DFT results

We ran rev-vdW-DF2//r2SCAN+rVV10 on a neutral P atom on Sb's site in clean (110) surface of AlSb (lateral cell area of 1.61 nm²) (remark: r2SCAN+rVV10 missed its lab check) and found that its energy change on moving the atom from the sixth layer to the top layer is 0.24 eV, its E_seg(6→2), negative = favourable is -0.06 eV, its segregation energy from the 6th to the 3rd atomic layer, negative if favorable is 0.07 eV and its segregation energy to the 4th atomic layer from the 6th (negative = energetically favored) is -0.01 eV. When a neutral C atom on As's site in clean GaAs(110) under −3.0% biaxial strain (lateral cell area of 1.27 nm²) is calculated with RPBE//r2SCAN+rVV10 (remark: r2SCAN+rVV10 missed its lab check), the energy change on moving the atom from the sixth layer to the top layer is 0.79 eV, the E_seg(6→2), negative = favourable is -0.05 eV, the segregation energy from the 6th to the 3rd atomic layer, negative if favorable is 0.20 eV and the segregation energy to the 4th atomic layer from the 6th (negative = energetically favored) is -0.03 eV. When a neutral In atom on Ga's site in clean GaAs(110), strained by −3.0% in its plane (1.27 nm² cell) is calculated with HSE06-D3(BJ)//r2SCAN+rVV10 (remark: r2SCAN+rVV10 missed its lab check), the energy change on moving the atom from the sixth layer to the top layer is -0.27 eV, the E_seg(6→2), negative = favourable is -0.15 eV, the segregation energy from the 6th to the 3rd atomic layer, negative if favorable is -0.01 eV and the segregation energy to the 4th atomic layer from the 6th (negative = energetically favored) is -0.01 eV.